Calculated properties

Compound  System  Method  Kinetic energy of Mo along the surface normal at t = 13.99 fs [eV]  Kinetic energy of Mo along the surface normal at t = 27.19 fs [eV]  Kinetic energy of Mo along the surface normal at t = 42.59 fs [eV]  Kinetic energy of Mo along the surface normal at t = 60.19 fs [eV]  Kinetic energy of Mo along the surface normal at t = 79.99 fs [eV]  Kinetic energy of Mo along the surface normal at t = 104.19 fs [eV]
(110)-oriented molybdenum with 3.6 × 10¹⁴ hydrogen atoms/cm² added to its bare surface  recoil ejection of Mo from the surface, kick along the outward normal to the Mo atom, which has 10 Mo-Mo and 1 Mo-H bonds to the surface and lies 1.07 Å below the highest atom, 0.84 nm² cell at 0 K, one trajectory after a recoil of 8.206 eV  r2SCAN molecular dynamics  7.19  5.97  4.73  3.54  2.51  1.66